Calculated properties

Formula & Symmetry & Functional & Electronic specific heat coefficient γ [mJ/(mol K²)] \\
\hline
Mo6CaS8 & R-3, #148 & PBEsol with the coupling to phonons & 40.36 \\